According to B2GP-PLYP-D3(BJ)//ωB97X-D3(BJ), the gas-phase ion-pair formation e⁻ + SiMe3(CH2Ph) → SiMe2(CH2Ph)⁺ (rearranged) + CH3⁻ + e⁻ (remark: not checked against measurements) has a thermochemical threshold energy at 0 K of 9.67 eV.
According to r2SCAN-D4//ωB97X-D3(BJ), the gas-phase ion-pair formation e⁻ + TaMeCl4 → TaMeCl3⁺ + Cl⁻ + e⁻ (remark: not checked against measurements) has a thermochemical threshold energy at 0 K of 7.08 eV.
At the r2SCAN-D4//ωB97X-D3(BJ) level, dissociative electron attachment to gas-phase TaCl$_5$(AsH$_3$) yielding Cl⁻ and TaCl$_4$(AsH$_3$) (remark: not checked against measurements) shows a thermochemical threshold energy at 0 K of 0.24 eV.
At the PBE0-D3(BJ)//ωB97X-D3(BJ) level, gas-phase SbO$_2$⁺ production via e⁻ + SbO$_2$(OH) → SbO$_2$⁺ + OH + 2e⁻ (remark: not checked against measurements; a ground state's spin is unsure) shows a thermochemical threshold energy at 0 K of 12.65 eV.
According to CCSD(T)//ωB97X-D3(BJ), the gas-phase dissociative electron attachment e⁻ + SiH(NMe2) → SiH + NMe2⁻ (remark: not checked against measurements) has a thermochemical threshold energy at 0 K of 3.60 eV.
According to CCSD(T)//ωB97X-D3(BJ), e + SnF$_2$(NH$_2$)$_2$ → F + SnF(NH$_2$)$_2$+ + 2e (dissociative ionization, gas phase) (remark: not checked against measurements) has a thermochemical threshold energy at 0 K of 12.54 eV.
According to ωB97M-V//ωB97X-D3(BJ), dissociative electron attachment to gas-phase TaF$_4$(NCO) yielding F⁻ and TaF$_3$(NCO) (remark: not checked against measurements) has a thermochemical threshold energy at 0 K of 2.58 eV.
At the PBE0-D3(BJ)//ωB97X-D3(BJ) level, the gas-phase dissociative electron attachment e⁻ + Ir(NO) → Ir⁻ + NO (remark: not checked against measurements; includes a large, rough spin-orbit shift) shows a thermochemical threshold energy at 0 K of 1.25 eV.